DFT results

We ran r²SCAN on an O atom (bonded to 1 In and 2 Ga; 2.14 Å from the defect) at interstitial H (charge +1; as a hydroxyl; nearest metals Ga at 2.4 Å, Ga at 2.4 Å, Ga at 3.0 Å, Ga at 3.1 Å and In at 3.4 Å) in amorphous In-Ga oxide (In:Ga = 1:2) (remark: such values missed their lab check; a learned potential made the glass) and found that its ¹⁷O quadrupole coupling constant (C_Q) is 3.02 MHz and its quadrupolar asymmetry parameter ηQ is 0.44. We ran TASK on interstitial H near the SiO2/Si0.75Ge0.25(110) interface, with Si0.75Ge0.25 strained to match Si (0.3-Å depth in Si0.75Ge0.25 relative to interface 1, 2 Si first neighbours at q = +1 versus 1 at q = -1) (remark: one site in one model; its rebonding leaves an atom further out short of a bond; the same calculation in HSE06 missed its lab check) and found that its Hubbard U of the defect level, U_eff, with q = 0 as the middle charge state is -0.55 eV. We ran ωB97X-D3(BJ) on the gas-phase TiH3F···BH3 adduct formed prior to ligand exchange to TiH4 and BH2F (singlet spin state) and found that its H-B Mayer bond order (extra bond between the reactants) is 0.71 and its Hirshfeld fragment charge (first reactant) is 0.10 e. When O vacancy near the amorphous La2O3/amorphous SiO2 interface (1.6 Å from interface 1 in a-SiO2, coordinated by 2 Si) is calculated with HSE (remark: one site in one model; a metastable level; the defect moves or rebonds away from this site; a nearby site is lower; a lower state of another sort isn't counted; not converged with the cell's size; this method missed its lab check; includes rebonding), the charge transition level above the a-La2O3 VBM for +1 → +2, at the fixed geometry of the initial charge state is 0.26 eV and the total mass-weighted displacement, +2/+1 is 27.7 amu^½ Å. When W substituting for Cu at the Σ5 (310)[001] symmetric tilt grain boundary in θ-CuAl2 (solute coverage of 2.2 nm⁻²) is calculated with PBEsol + Landauer transport (remark: the same calculation in r2SCAN missed its lab check on pure metals' clean boundaries; may include another fault beside the boundary; the solute changed the boundary's structure; may not be converged), the impurity-induced excess boundary resistance (resistance × area) is 0.689 fΩ m², the specific resistance is 1.14 fΩ m², the average probability of electron reflection is 52.1 % and the G/A (Landauer) is 0.4581 ×10¹⁵ S/m². We ran optB88-vdW//rev-vdW-DF2 on SiCl4 on the Si-terminated (110) surface of Mo3Si precovered with 8.9 O/nm² (A = 1.35 nm²) (remark: the same calculation in rev-vdW-DF2 missed its lab check on clean surfaces; the layer has a lower arrangement that the search missed) and found that its surface binding energy of the adsorbate, Eb (negative if bound) is -0.62 eV and its shift in adsorption energy vs. the clean surface (positive if weaker) is -0.08 eV. When the O-Mg pair (O(i)–Mg(Si)) in 4H-silicon carbide (4H polytype, charge -1, spin 1/2, on the quasi-cubic site of Si, about Cs symmetry, nucleus: Mg with 1 O at 1.94 Å and 4 C at 2.05 to 2.34 Å, part of the defect, 2.34 Å from the atom with the most spin) is calculated with r2SCAN on HSE06 geometries (remark: the isotropic part lacks core polarization), the isotropic HFCC of magnesium-25 is 2.41 MHz and the b(²⁵Mg) = (A∥ − a)/2 is -0.33 MHz. When the reaction AlCl3(g) → AlCl2* + Cl* (dissociative adsorption; AlCl2 goes to the N atom and Cl to the In atom) at two bonded surface atoms (bare In and bare N) on clean InN(10-10) (1.61 nm² cell) is calculated with r2SCAN+rVV10, the d(Al-N) of the new bond, product is 1.90 Å and the d(Cl-In) of the new bond, product is 2.56 Å. When the aqueous oxidation of the Si-Ge bond of SiH2-Ge on an edge of a ten-atom cage cut from silicon and capped with H, as on a (100) face, with Si elsewhere (a cluster model of SiGe) by peracetic acid (3 further explicit waters, etchant at 1 mol/L, one-step oxidation) is calculated with ωB97M-V/SMD//B3LYP-D4 (remark: this method missed its lab check; a structure keeps a stray imaginary mode; ωB97M-V's barriers for Ge and SiGe are far above those from measured etch rates), the Gibbs free energy barrier at 25 °C (largest rise from the reactants or any preceding minimum) is 116.5 kJ mol⁻¹, the per-bond log10 TST rate (rate in s⁻¹) for 1 M etchant at T = 25 °C is -7.6 and the log_10 of the second-order transition-state theory rate constant per bond in M⁻¹ s⁻¹ (25 °C, dilute limit) is -7.6. We ran HSE06 ΔSCF on r2SCAN+rVV10 geometries on a C atom (in C4F5; bonded to F and 2 C, and to Ga of the surface) of reacted hexafluorobutadiene (split into F (on Ga) and C4F5 (on Ga and O)) on clean (010) surface of β-Ga2O3 (coverage 0.73 × 10¹⁴ cm⁻²) (remark: its lab check passed, but had no case like this; the surface is metastable, as it has a lower form; other products may be lower) and found that its C 1s binding energy (referenced to the vacuum level of the adsorbate-free surface, calibrated to one measured line) is 292.66 eV. When a neutral B atom on In's site in clean InN(10-10) (1.61 nm² cell) is calculated with HSE06-D3(BJ)//r2SCAN+rVV10 (remark: r2SCAN+rVV10 missed its lab check), the surface segregation energy from the 6th atomic layer, negative if favorable is -2.64 eV, the segregation energy from the 6th to the 2nd atomic layer, negative if favorable is -1.05 eV, the ΔE_seg from layer 6 to layer 3, negative when the atom prefers layer 3 is -0.24 eV and the segregation energy from the sixth to the fourth atomic layer, negative if favourable is -0.18 eV. When an O atom (bonded to 3 Ga; 2.49 Å from the defect) at interstitial H (charge -1; as a hydroxyl; nearest metals Ga at 2.6 Å, Ga at 2.6 Å, Ga at 2.8 Å, Ga at 2.8 Å and In at 3.0 Å) in amorphous indium gallium oxide with an atomic In:Ga ratio of 1:5 is calculated with HSE06 on r2SCAN geometries (remark: such values missed their lab check; a learned potential made the glass; the structure isn't a minimum in HSE06; metals trap two of the electrons, and in HSE06 such forms are almost never as stable as charge +1; includes a lasting rearrangement of the glass), the ¹⁷O quadrupole coupling constant (C_Q) is 4.60 MHz. We ran rev-vdW-DF2 with spin-orbit coupling on an antiparallel bilayer of boron phosphide in Ab Cb stacking (sites lettered from the bottom, anions in capitals) (remark: not checked against measurements) and found that its vacuum-aligned VBM (upper-side vacuum as zero, at 0.97 of the Γ-to-K path) is -5.338 eV, its VBM weight on layer 1 from the bottom is 50 %, its VBM weight on layer 2 from the bottom is 50 %, its CBM at K vs. vacuum (top surface) is -4.911 eV, its CBM weight on layer 1 from the bottom is 50 % and its CBM weight on layer 2 from the bottom is 50 %. When the band of the torsion of CH3 bonded to three Ru (mixed with the rock of CH3 bonded to three Ru; one mode per cell) at the reacting site after the step InMe3 → InMe2* + Me* on clean Ru(0001) (simulation cell of 1.0 nm²) is calculated with r2SCAN+rVV10 (remark: not checked against measurements; the product may have lower forms), the IR intensity per cell with the field normal to the surface is 0.0 km/mol. When a Rh-for-Sn substitution (Rh(Sn)) in rutile tin dioxide [P42/mnm] (charge +1, spin 1, about D2h symmetry, nucleus: Sn with 6 O at 2.06 to 2.07 Å, 4.77 Å from the atom with the most spin, mean of 4 alike) is calculated with r2SCAN on HSE06 geometries (remark: the isotropic part lacks core polarization), the Fermi contact term of the ¹¹⁹Sn hyperfine interaction is 3.21 MHz and the ¹¹⁹Sn dipolar hyperfine coupling T (A∥ = a_iso + 2T) is -0.24 MHz. We ran r²SCAN on Ni diffusing by the vacancy mechanism in MoP (molybdenum phosphide) [P-6m2] (substitutional on the P site, paired with V_P) (remark: this method missed its lab check; an upper bound) and found that its diffusion activation energy at constant vacancy concentration is 1.86 eV.